hydroxylated (101) face of α-cristobalite (SiO₂) bearing 4.9 Q³ silanols per nm², etch step (*O)SiF2(CH3) + HCl(g) → *OH + SiClF2(CH3)(g) (HCl breaking the last Si-O back bond), simulation cell of 1.63 nm²
functional: transition-state theory on HSE06-D3(BJ)//r2SCAN+rVV10 with a ωB97M-V cluster correction
remark: r2SCAN+rVV10 missed its lab check on barriers
log10 of the rate of crossing the barrier in s⁻¹ (from the gas at 1 Torr, per free site, 25 °C): -15.7
log10 of the rate of crossing the barrier in s⁻¹ (from the gas at 1 Torr, per free site, 250 °C): -8.2
log10 of the rate of crossing the barrier in s⁻¹ (from the gas at 1 Torr, per free site, 600 °C): -4.1
log10 of the rate constant of crossing the barrier in s⁻¹ (from the adsorbed state, 25 °C): -11.1
log10 of the rate constant of crossing the barrier in s⁻¹ (from the adsorbed state, 250 °C): -1.4
log10 of the rate constant of crossing the barrier in s⁻¹ (from the adsorbed state, 600 °C): 3.8